[r2SCAN+rVV10] TlSmGeS4 (P21/m): minimum germanium–sulfur bond distance d_min = 2.18 Å, minimum samarium–sulfur bond distance d_min = 2.82 Å, minimum thallium–sulfur bond distance d_min = 3.13 Å
[r2SCAN meta-GGA] Au3La2Sr (Cmmm, no. 65): Fermi-level density of states g(E_F) in the presence of SOC = 0.73 per eV per atom